Simulation summary

With GAM, we obtain for Cu$_2$PtNiSr$_4$P$_4$ [Imm2, #44] an energy of mixing from Sr2NiCuP2 and Sr2PtCuP2 in the P-6m2 structure of -2.565 meV/atom.